Computed values

r2SCAN+rVV10 run on Ge(100) (Fd-3m) covered by SrZrO3(100) (Pm-3m) finished: shortest distance across = 1.97 Å, interface dipole = -3.42 eV